First-principles data

SiH2I2 adsorbed at 1.8 C6H6 nm⁻² precoverage on the Si-terminated tetragonal MoSi2(112) surface, 1.65 nm² of surface per periodic cell | r2SCAN+rVV10//rev-vdW-DF2 (remark: the same calculation in rev-vdW-DF2 missed its lab check on clean surfaces; the clean surface's cell may differ in width) | change in adsorbate binding energy from the clean surface (positive = weakened, negative = strengthened) -0.05 eV
H_fcc/Ru(0001) at θ_H = 1, F atom (bonded to Ru of the surface; F-surface Ru 2.01 Å) of reacted ClF3 (split into ClF2 (on Ru) and F (on Ru)), 0.99 nm⁻² coverage | PBEsol ΔSCF on r2SCAN+rVV10 geometries (remark: not checked against measurements; other products may be lower) | ΔE_B(F 1s) + Φ(adsorbate-free surface), relative to the average over 3 F bonded to Cl in gaseous ClF3 -6.00 eV
otherwise adsorbate-free Si0.5Ge0.5(001) 2×1 surface, epitaxially strained to Si (−2.0%), reaction NH* → N* + H* (decomposition of an adsorbed fragment; the group's H moves to a surface Ge atom that is bonded to its site) bridging neighbouring atoms of two dimers in one row (Si and Si), cell cross-section 2.36 nm² parallel to the surface | r2SCAN+rVV10 (remark: one random arrangement of the alloy; the surface rearranged as it relaxed) | d_H-Ge (new bond, final state) 1.53 Å
low-cristobalite SiO2(101) (single-silanol coverage: 4.9 nm⁻²), band of the skeletal bend at CH bonded to two C and Mg (mixed with the bend of CH bonded to two C and Mg; the higher in wavenumber of 2 such; 2 modes per cell) at the reacting site after the step O-SiMe3* + MgCp2 → O-Mg(C5H5)* + Si(C5H5)Me3 (earlier: SiMe3(NMe2) binds at O-H and loses NMe2 as HNMe2), cell covering 1.6 square nanometres | r2SCAN+rVV10 (remark: the product may have lower forms) | relative contribution of the named vibration to the band 54 %
Al1 Au1 in P21/m, C at a vacancy of Au near Au on Al's site, replacing one 2e Al atom whose nearest neighbor is Au at 2.59 Å, cell with β = 92° | r²SCAN (remark: may depend on the cell's size) | C offset from the closest perfect-lattice Au site 1.01 Å
bare 4H-SiC(11-20), surface Si atom (bonded to 3 C, and to C of the adsorbate; 0.1 Å below the adsorbate-free surface's top heavy atom; Si-C 1.80 to 1.94 Å, Si-adsorbate C 1.88 Å) beside intact adsorbed aniline, coverage 0.93 per nm² | HSE06 ΔSCF on r2SCAN+rVV10 geometries | Si 2p3/2 BE (vs. E_vac of the adsorbate-free surface, one-point calibration to experiment) 104.76 eV | Si 2p3/2 binding energy shift relative to the substrate peak -0.81 eV
bare θ-TaN(0001), ending in Ta, ordered monolayer of the carboxylic acid C5H10O2 (R-COOH → RCOO* + ½ H2, R = butyl), 5.38 molecules per nm², 2 per cell | r2SCAN+rVV10 on rev-vdW-DF2 geometries (remark: this kind of calculation missed its lab check; such changes were mostly too negative; a carboxylate has bent over, and binds through its carbon too) | Φ_coated − Φ_uncoated -1.84 eV
Si in Fd-3m, vacancy-type Frank partial with interstitial Fe at its core,, Burgers vector 1/3⟨111⟩, line along ⟨110⟩, fault plane (111), core structure: 5/7 ring, with every atom fourfold, one defect per 15.4 Å of line | r²SCAN (remark: this method missed its lab check) | segregation energy to the dislocation with E_F at VBM + 0.15 eV, sign chosen so that positive means attraction 0.59 eV | segregation energy to the dislocation with E_F at VBM + 0.54 eV, sign chosen so that positive means attraction 0.59 eV
diffusion of the interstitial O in bulk NiAl | RPBE (remark: the same calculation in r2SCAN missed its lab check) | migration activation energy 0.09 eV
adsorbed NH2 on Al/Cu-terminated θ-CuAl2(101), 1.41 nm² of surface per periodic cell | rev-vdW-DF2 (remark: at best metastable in rev-vdW-DF2; may be far too high, as forms that rebuild the surface were set aside) | Φ at 11.4 adsorbates per nm² 2.15 eV | mean net charge per adsorbate from Bader analysis, coverage 11.4 per nm² -0.82 e | Φ at 12.8 adsorbates per nm² 2.32 eV
near-interface Si dangling bond with three O back-bonds at SiO2/Si-strained Si0.75Ge0.25(001), 3.6 Å into the amorphous SiO2 from interface 2, total charge 0, reaction: Si• + H2S → Si-SH + H | RPBE (remark: one path at one site in one model; not checked against measurements) | ΔE_rxn 0.27 eV
polar Pca2₁ phase of HfO2 with 6.25 cat.% Ca and 6.25 cat.% W, no applied stress, one SQS realization with cell contents Hf28Ca2W2O64 | HSE06 (remark: not checked against measurements) | Hill bulk modulus, B_H 191 GPa | isotropic aggregate shear modulus, (G_V + G_R)/2 106 GPa